First-principles data

Within HSE06 hybrid DFT, barium nickel tetrafluoride (space group Cmc2$_1$, No. 36) is found to have a magnetic moment of 0.00 μB/atom.

Hf$_7$N$_8$ (space group P$\bar{1}$, No. 2) was studied in r2SCAN meta-GGA, where its formation energy equals -1.94 eV/atom.

Within HSE06 hybrid DFT, Ba17Cr12SnS36 (space group P1) is found to have a density of 4.49 g/cm³ and an energy above competing phases of 52 meV/atom.

Within r2SCAN+rVV10, LiAlSe2 (space group Pna21) is found to have a flatness of the equilibrium shape of 1.1 and a mean surface energy of the equilibrium shape of 0.65 J/m².

HoPdGa4 intermetallic (space group #63) was studied in BEEF-vdW, where its density equals 8.09 g/cm³ and its states at Fermi level equals 0.29 per eV per atom.

a spinel cobalt ferrite(100) slab was studied in r2SCAN+U, where its adsorption energy of H2O on a metal or metalloid ion equals -1.50 eV and its adsorption energy of NH3 on a metal or metalloid ion equals -1.37 eV.

Within an estimate of Ce³⁺'s light (r2SCAN+U ΔSCF and a learned potential's force constants), strontium orthogermanate (space group P2$_1$/c, No. 14) is found to have an estimated Stokes shift of Ce³⁺ of 0.53 eV and an estimated width of each of Ce³⁺'s two emission bands at 300 K of 286 meV.

Within DFT-LDA, Pt$_2$Pd$_3$La (space group Cmmm, No. 65) is found to have a volume of 17.6 Å³/atom.

Fe4Pt5 (space group I4/mmm) was studied in r2SCAN meta-GGA, where its volume equals 14.2 Å³/atom.

Within r2SCAN meta-GGA, Ca3Ag2Cl8 (space group R-3m) is found to have a density of 2.91 g/cm³, an energy above competing phases of 42 meV/atom and a cohesive energy of 3.77 eV/atom.

BiRh$_2$Sb (space group P$\bar{6}$m2, No. 187) was studied in r2SCAN+rVV10, where its bulk modulus equals 147 GPa.

Ni6CuZn3 (space group P21/m) was studied in r2SCAN meta-GGA (remark: the magnetic order is undecided), where its largest atomic moment equals 0.60 μB, its magnetisation equals 0.00 T, its size of the spin polarisation at Fermi level equals 0.00 % and its lead of parallel spins over the best other order equals -1 meV per magnetic atom.

In$_3$Ca$_7$O$_2$ (space group Cmmm, No. 65) was studied in r2SCAN meta-GGA (remark: the magnetic order is undecided), where its largest atomic moment equals 0.08 μB, its magnetisation equals 0.01 T and its size of the spin polarisation at Fermi level equals 10 %.

dipotassium acetylide (space group I4$_1$/acd, No. 142) was studied in r2SCAN+rVV10, where its magnetic moment equals 0.00 μB/atom.

calcium monophosphide (space group P$\bar{6}$2m, No. 189) was studied in the study of doping limits (r2SCAN, against HSE06's band edges), where its n-type doping limit below the conduction-band bottom equals -0.669 eV and its p-type doping limit above the valence-band top equals -1.06 eV.

Rh$_2$NiMg$_3$ (space group Cmmm, No. 65) was studied in r2SCAN meta-GGA, where its formation energy equals -0.37 eV/atom.

HfSr$_{16}$Ge$_{15}$O$_{48}$ (space group Fm$\bar{3}$m, No. 225) was studied in r2SCANh, where its calculated band gap equals 2.40 eV.

Within r2SCAN+U, CaLaCrTiO6 (space group Pc) is found to have a volume of 11.5 Å³/atom.

Within r2SCAN meta-GGA, Pd$_5$GeBi (space group P4/mmm, No. 123) is found to have a formation energy of -0.37 eV/atom.

Within HSE06 hybrid DFT, Cd4Te6O13Cl6 (space group P-1) is found to have a calculated band gap of 4.66 eV.

Pt$_2$Tl$_2$O$_7$ pyrochlore was studied in r2SCAN+rVV10, where its bulk modulus equals 206 GPa.

a Pb$_5$S$_2$Br$_6$(001) slab (space group C2/m, No. 12) was studied in r2SCAN+rVV10, where its surface energy equals 0.24 J/m2.

Within HSEsol, In$_{16}$ZnGe$_7$Te$_{32}$ (space group I$\bar{4}$, No. 82) is found to have a calculated least direct gap of 1.00 eV, a density of 5.51 g/cm³ and an energy above competing phases of 88 meV/atom.

The (10-12) surface of GdZnIn (space group P63/mmc) was studied in r2SCAN meta-GGA, where its work function equals 3.66 eV.

Within r2SCAN meta-GGA, Au$_7$SrBa$_{12}$ (space group R$\bar{3}$, No. 148) is found to have a magnetic moment of 0.00 μB/atom.

Bi$_4$Sc$_5$Se (space group I4/m, No. 87) was studied in r2SCAN+rVV10, where its bulk modulus equals 69 GPa.

Within r2SCAN meta-GGA, Sn$_2$Hf$_5$ (space group P$\bar{3}$m1, No. 164) is found to have a magnetic moment of 0.00 μB/atom.

an AgPd$_3$Ho$_4$As$_4$(210) slab (space group Pm, No. 6) was studied in r2SCAN meta-GGA, where its adsorption energy of C by r2SCAN equals 3.172 eV, its adsorption energy of CH3 by r2SCAN equals 0.48 eV and its adsorption energy of C less that of CH3 by r2SCAN equals 2.69 eV.

RbNbN2 (space group Pbca) was studied in r2SCAN meta-GGA, where its shear modulus equals 30 GPa and its Young's modulus equals 75 GPa.

Within r2SCAN meta-GGA, the (001) surface of stannite Cu2CdSiTe4 (space group I-42m) is found to have a surface energy of 0.31 J/m2.

OsHo$_6$O$_{12}$ (space group R$\bar{3}$, No. 148) was studied in HSE06 hybrid DFT (remark: 4f levels left out), where its calculated least direct gap equals 1.36 eV.

an AlInLi$_2$Te$_4$(110) slab (space group I$\bar{4}$, No. 82) was studied in r2SCAN+rVV10, where its surface energy equals 0.46 J/m2.